| compound | space group | theory | density of states within about 0.2 eV of the Fermi level [states/eV per atom] | mean Fermi velocity [10⁵ m/s] | shear modulus (Hill average) [GPa] | Young's modulus (Hill average) [GPa] | energy relative to the P63/mmc structure [meV/atom] | Poisson's ratio (Hill average) |
|---|---|---|---|---|---|---|---|---|
| Mg2ZnAl | Amm2, #38 | SOGGA | 0.385 | 9.148 | 26.63 | 69.06 | -65.28 | 0.296 |